## (101) surface of α-cristobalite SiO2 with a single-silanol density of 4.9 nm⁻², C atom (in C6H15HfO3; bonded to 2 H, O and C; one of 3 alike) of the adsorbed product of the step O-H* + Hf(OEt)4 → O-Hf(OEt)3* + EtOH, coverage 0.61 × 10¹⁴ cm⁻²
r2SCAN ΔSCF on r2SCAN+rVV10 geometries results
remark: not checked against measurements; the product may have lower forms
core-level C 1s binding-energy shift (relative to C bonded to 2 H, O and C in gaseous Hf(OEt)4): -0.08 eV
initial-state part of the C 1s shift (relative to C bonded to 2 H, O and C in gaseous Hf(OEt)4): 0.46 eV
final-state (screening) part of the C 1s shift (relative to C bonded to 2 H, O and C in gaseous Hf(OEt)4): -0.54 eV